First-principles data

CFN in Pmmn, #59 | rev-vdW-DF2 | electron band mass: 0.75 m_0
Mg2Ga2S2Se3 in P-3m1, #164 | r2SCAN+D3(BJ) | mean atomic volume: 22 Å³ per atom
Sn5Se3Te2 in R-3m, #166 | MACE-MPA-0 (machine-learned potential) (remark: without LO-TO splitting) | highest Γ-point phonon frequency: 145 cm-1
C7H6FN3O4S2 in P1, #1, +2.4% biaxial strain parallel to (001) | HSE06+D3 | calculated band-gap energy: 4.7 eV
Zr2SnSe6 in P-31m, #162 | r2SCAN+D3(BJ) | ρ_calc: 5.477 g/cm³ | nearest-neighbor distance averaged over all atoms: 2.701 Å | unit-cell edge length a: 6.596 Å | cell parameter along the c axis: 6.235 Å | mean bond length between the Zr site and its 6 nearest neighbours: 2.699 Å
In2B2Al3As7 in R3m, -3% biaxial strain in the (0001) plane, other dimensions held | r2SCAN meta-GGA | nearest-neighbor distance averaged over all atoms: 2.291 Å | shortest bond length from B to its first coordination sphere: 2.040 Å | distance from B to its farthest first-shell neighbor: 2.065 Å
TaMo3Ru10Co2 in I4/mmm, at 7.5 GPa | PET-MAD-S 1.6 (machine-learned potential) | mean atomic volume: 13 Å³ per atom
Eu3SnZnTe5 in R3m, #160, P = 0.5 GPa | GGA-PBEsol | net magnetic moment μ: 2.1 μB per atom
YGe in P63/mmc, started as NiAs type | r2SCAN meta-GGA | formation enthalpy: -0.7 eV/atom
IrAsTe in Pca21, #29, uniaxial strain ∥ [010]: -2.25% | GGA-PBEsol | absorption edge at α = 10 μm⁻¹: 1.720 eV | R(589 nm): 51.88 % | refractive index at a wavelength of 589 nm: 5.792 | imaginary refractive index (589 nm): 1.421 | refractive index at a wavelength of 193 nm: 1.478 | imaginary refractive index (193 nm): 2.606
SnBiS in C2/m, at 1.5 GPa | rev-vdW-DF2 | mean density of states in a window of roughly ±0.2 eV centred on EF: 0.240 states/eV per atom
NbMo3SSe7 in P3m1, #156, -1.6% biaxial strain parallel to (0001) | GFN1-xTB (tight binding) | calculated band-gap energy: 0.0 eV
ZrVCu2Si4 in P4mm | HSE12s | mean density of states in a window of roughly ±0.2 eV centred on EF: 0.150 states/eV per atom
InGa3SbAs3 in P3m1 | SCAN | calculated band-gap energy: 0.0 eV
CeCoSb2 in P4/nmm, #129, 90° spiral magnetic order | DFT-LDA | calculated band-gap energy: 0.0 eV
RhCu11 in C2/m, #12 | GFN1-xTB (tight binding) (remark: without LO-TO splitting) | highest Γ-point phonon frequency: 167 cm-1
Zr4TaC5 in I4/m, #87 | BEEF-vdW | calculated band-gap energy: 0.0 eV
MgV5O12 in C2, #5, +2% strain along [100], no Poisson relaxation | r2SCAN meta-GGA | net magnetic moment μ: 0.2 μB per atom
VTaNbN3 in P3m1, #156, P = 6 GPa | r2SCAN meta-GGA | mean density of states in a window of roughly ±0.2 eV centred on EF: 0.576 states/eV per atom
Sn3S4Te2 in P-3m1, #164, lattice parameters set to Ti3S4Te2 values | mBEEF | mean density of states in a window of roughly ±0.2 eV centred on EF: 0.391 states/eV per atom
Zr4Fe7Ge6 in Im-3m, #229, +4.5% (001) biaxial strain, out-of-plane dimension fixed | r2SCAN meta-GGA | nearest-neighbor distance averaged over all atoms: 2.647 Å | shortest bond length from Fe to its first coordination sphere: 2.546 Å | distance from Fe to its farthest first-shell neighbor: 2.648 Å
Al3BiTe2 in I4/mmm, on the lattice of In3BiTe2 | r2SCAN meta-GGA | nearest-neighbor distance averaged over all atoms: 3.000 Å | mean bond length between the Al site and its 6 nearest neighbours: 3.122 Å
ScCoBC in Pmc21, #26 | AM05 | mean density of states in a window of roughly ±0.4 eV centred on EF: 0.615 states/eV per atom
LiAu2Al in Fm-3m, #225 | DFT-LDA | mean density of states in a window of roughly ±0.2 eV centred on EF: 0.242 states/eV per atom | mean Fermi velocity ⟨vF⟩: 12.96 10⁵ m/s
lutetium niobate (LuNbO4) in I41/amd, #141 | SCAN | mean atomic volume: 14 Å³ per atom
Mg2Ni10As3P in C2, #5, +3% biaxial strain parallel to (010) | SCAN+rVV10 | mean density of states in a window of roughly ±0.4 eV centred on EF: 0.609 states/eV per atom
C7H5BrSe2 in P21, #4 | DD-r2SCANH | calculated band-gap energy: 2.4 eV
C20H20S2 in P-1, at 1 GPa | HSE06+D3 | unit-cell edge length a: 4.451 Å | unit cell dimension b: 7.596 Å | cell parameter along the c axis: 11.24 Å | ρ_calc: 1.443 g/cm³ | nearest-neighbor distance averaged over all atoms: 1.175 Å | shortest bond length from C to its first coordination sphere: 1.081 Å
Hf5Ir4Co in P4/mmm, #123 | GGA-PBEsol (remark: not the ground state) | mean density of states in a window of roughly ±0.2 eV centred on EF: 0.740 states/eV per atom | electron spin polarization in an energy window around EF: -2.24 % | maximum spin magnetic moment on a single atom: 1.298 μB
Sr2RhZn in R3m, #160 | SevenNet-l3i5 (machine-learned potential) (remark: without LO-TO splitting) | highest Γ-point phonon frequency: 206 cm-1
Cu2ZnSnS2Se2 in P1, #1 | r2SCAN meta-GGA | mean atomic volume: 21 Å³ per atom
Hf3VCo4 in P4/mmm, #123, +2% biaxial strain parallel to (001) | GGA-PBEsol | unit-cell edge length a: 3.131 Å | cell parameter along the c axis: 11.86 Å | ρ_calc: 11.75 g/cm³ | nearest-neighbor distance averaged over all atoms: 2.647 Å | shortest bond length from V to its first coordination sphere: 2.564 Å | distance from V to its farthest first-shell neighbor: 2.564 Å